First-principles data

Within DFT (PBE), the point defect Cd_Al (site 7 of 7) in Al13Os4 in P-1 (1 in every 26 substituted) is found to have a N(E) within ~0.4 eV of EF of 0.295 states/eV per atom. Within DFT (PBEsol), the neutral point defect V_Pt in Pt3Cd in Pm-3m (simulation box of 32 atoms) is found to have a N(E) within ~0.4 eV of EF of 0.815 states/eV per atom. Within DFT-LDA, ScRuP in P-62m is found to have a N(E) within ~0.4 eV of EF of 0.366 states/eV per atom. Within revPBE, a sheet of ordered Mo0.5W0.5Te2 is found to have a N(E) within ~0.4 eV of EF of 0.247 states/eV per atom.